Computed values

| Formula | Symmetry | System | Functional | Remark | Result |
|---|---|---|---|---|---|
| ZrSeTe | P6₃mc | 2D slab, 5-layer stack | mBEEF | - | valence band maximum below the vacuum level 5.2 eV |
| In₇AlPAs₇ | Pmm2 | neutral v(As) defect (site 2 of 7), calculated in a cell of 32 atoms | DFT-PBEsol | - | average outward displacement of the defect's nearest neighbors -0.184 Å; greatest distance moved by any host atom 1.006 Å |
| TiMo₄ | R3̄m | Ta(Ti) defect, 1-in-7 replacement | DFT (r2SCAN) | - | substitutional energy 0.1 eV |
| Na4CdAs2 | R-3m | (11-20) surface, 12.8 Å film | r²SCAN+D3(BJ) | doubtful: it includes the strain energy of another functional's geometry | surface energy per unit area 0.5 J/m² |
| Y₃Fe₄B₄C₃ | I4/mmm | F(B) defect (site 1 of 2), F doping level: 25% | DFT-PBEsol | - | D(E) averaged from about 0.4 eV below to about 0.4 eV above E_F 0.553 states/eV per atom; spin polarization P close to the Fermi level -35.45 %; cell spin magnetic moment 8.701 μ_B; largest on-site spin moment 2.500 μ_B |
| Y₂Pd₂Ga(101) surface | P4/mbm | film thickness 11.5 Å | hybrid DFT (HSE06) | - | computed electronic band gap 0.0 eV |
| Y2Ga3Al3 | R-3m | - | DFT-PBEsol | - | min. optical phonon freq. at Γ (imag. as negative) 60.82 1/cm |
| Mg₂Ti₄CN(112̄0) surface | P3̄m1 | film thickness 4.6 Å | DFT-PBEsol | - | D(E) averaged from about 0.2 eV below to about 0.2 eV above E_F 1.019 states/eV per atom |
| PtTe₂ (platinum ditelluride) | P3̄m1 | - | hybrid DFT (HSE06) | - | D(E) averaged from about 0.4 eV below to about 0.4 eV above E_F 0.284 states/eV per atom |
| Hf₂ZrIn₃ | - | (010)-cut slab, thickness ≈ 13 Å, indexed as {110} in the underlying tetragonal cell, Sn substituted for the outermost In | hybrid DFT (HSE06) | doubtful | D(E) averaged from about 0.2 eV below to about 0.2 eV above E_F 0.497 states/eV per atom |
| CaIn₂TeS₃ | C2 | - | PET-MAD-S 1.6+D3(BJ) (machine-learned potential) | - | volume 27 A^3/atom |
| TiMo₃(010) surface | Cmmm | film thickness 4.5 Å | DFT (LDA) | doubtful | D(E) averaged from about 0.2 eV below to about 0.2 eV above E_F 1.303 states/eV per atom |
| Hf₅RhSb₂(101) surface | I4/mcm | film thickness 9.8 Å | DFT-PBEsol | - | surface energy per unit area 1.7 J/m² |
| ZrNH(110) surface | F4̄3m | film thickness 5.3 Å | r²SCAN+SOC | doubtful: it includes the strain energy of another functional's geometry | surface energy per unit area 1.5 J/m² |
| Cd₂OSe | Cmc2₁ | - | hybrid DFT (HSE06) | doubtful | computed E_g (direct) 0.400 eV |
| Fe₄CoAl | P4/mmm | - | hybrid DFT (HSE06) | - | computed electronic band gap 0.0 eV |
| HfTi₅C₃N₃ | P4mm | neutral v(Hf) defect, calculated in a cell of 48 atoms | DFT (r2SCAN) | - | average outward displacement of the defect's nearest neighbors 0.019 Å; greatest distance moved by any host atom 0.129 Å |
| Ta₃MoS₇Se | R3m | neutral Moᵢ defect, relative to the pure elements, supercell of 36 atoms | rev-vdW-DF2 | doubtful: it includes the strain energy of another functional's geometry | energy of formation 1.5 eV |
| Ta₃NbMoS₁₀ | Cm | Cl(S) defect (site 7 of 10), 1-in-30 replacement | rVV10 | - | substitutional energy -0.6 eV |
| HfRuSi(010) surface | Pnma | film thickness 6.1 Å | mBEEF | - | D(E) averaged from about 0.2 eV below to about 0.2 eV above E_F 0.592 states/eV per atom |
| cubic Na3PSe4 | I-43m | Sb substituting for Se, 1 in 16 | DFT (r2SCAN) | - | unit cell dimension a 7.352 Å; mean separation between the doped site and its nearest neighbour (NN) 2.500 Å; change in cell volume per atom 1.636 % |
| W₃B₂ | P4/mbm | neutral v(W) defect (6-fold site), calculated in a cell of 30 atoms | HISS | - | D(E) averaged from about 0.4 eV below to about 0.4 eV above E_F 0.310 states/eV per atom |
| SrAu2ZnGa | I-4m2 | - | DFT-PBEsol | - | elastic stiffness constant C33 98.54 GPa; elastic stiffness constant C44 25.20 GPa; ν (Hill average) 0.402; longitudinal sound velocity v_l (polycrystalline) 3.180 km s⁻¹; shear sound speed (polycrystalline) 1.285 km s⁻¹; Debye temperature (elastic) 156.9 K |
| V₂O₅ (vanadium pentoxide) | Cc | neutral Va(O) defect (site 3 of 5), 28-atom host supercell, V-rich regime | hybrid DFT (HSE06) | doubtful: it includes the strain energy of another functional's geometry | energy of formation -0.9 eV |